KI2 (I4/mmm) by r2SCAN+rVV10 shifted to the HSE06 gap → n(589 nm) 3.80
Ta3RhIr2 (P4/mmm), 193Ir Mössbauer spectrum by r2SCAN → quadrupolar splitting for Ir 0.05 mm/s
Eu$_{3}$Au$_{2}$ (R$\bar{3}$, no. 148) by r2SCAN → V$_{zz}$(Au) -11.4 ×10²¹ V/m², Au quadrupolar asymmetry parameter η$_{Q}$ 0.73, absolute value of the nuclear quadrupole coupling constant of gold 151 MHz, highest zero-field quadrupole resonance frequency of the Au nuclei 82.1 MHz
AgMnAs$_{2}$O$_{7}$ (C2, no. 5) by r2SCAN + SOC → μ$_{orb}$ of Ag (spins ∥ [0.46 0 1]) 0.009 μB, μ$_{orb}$ of Mn (spins ∥ [0.46 0 1]) -0.019 μB
Ti5CrGa2 (P-4m2) by r2SCAN + SOC → magnetic anisotropy constant K 0.055 MJ/m³, magnetic anisotropy energy (MAE) 0.043 meV per magnetic atom
Mn(BF$_{4}$)$_{2}$ (C2/m, no. 12) by r2SCAN + SOC → magnetic anisotropy constant K 0.016 MJ/m³, magnetic anisotropy energy (MAE) 0.012 meV per magnetic atom
Au(111)/lithium niobate-structured LiTaO$_{3}$(11$\bar{2}$0) stack by r2SCAN+rVV10 (remark: this method failed a lab check: a work of adhesion's change between two substrates) → work of interfacial separation per unit area 0.44 J/m2, effective work of adhesion min(W$_{sep}$, 2γ_metal) 0.44 J/m2, wetting angle 130 deg
Cu2BeSiTe4 (I-42m) by GW (G0W0@r2SCAN) → computed band gap E$_{g}$ 1.0 eV
AuSbP$_{2}$F$_{12}$ (P2$_{1}$/c, no. 14) by r2SCAN+rVV10 → V$_{zz}$(Au) -74.2 ×10²¹ V/m², Au quadrupolar asymmetry parameter η$_{Q}$ 0.08, absolute value of the nuclear quadrupole coupling constant of gold 982 MHz, highest zero-field quadrupole resonance frequency of the Au nuclei 491 MHz
Na$_{3}$Co$_{2}$PdO$_{6}$ (C2, no. 5) by r2SCAN+U → electron m* at 12° relative to [101] 2.7 mₑ, conduction-band effective mass along b 2.8 mₑ, electron m* at 15° relative to [10$\bar{1}$] 4.8 mₑ
tetragonal YNbO4 (I41/a), interstitial Nb by r2SCAN with HSE06 band edges → trap level E$_{t}$ − E$_{v}$ (5+/3+) 2.99 eV, trap depth E$_{c}$ − E$_{t}$ (5+/3+) 2.46 eV, trap level E$_{t}$ − E$_{v}$ (3+/2+) 3.29 eV, trap depth E$_{c}$ − E$_{t}$ (3+/2+) 2.17 eV, trap level E$_{t}$ − E$_{v}$ (2+/+) 3.49 eV, trap depth E$_{c}$ − E$_{t}$ (2+/+) 1.96 eV
vertical SnS$_{2}$/BiTeI heterostructure of monolayers by r2SCAN+rVV10 with HSE06 band edges (remark: this method failed a lab check: barrier for holes) → barrier height for holes going from BiTeI to SnS$_{2}$ 1.057 eV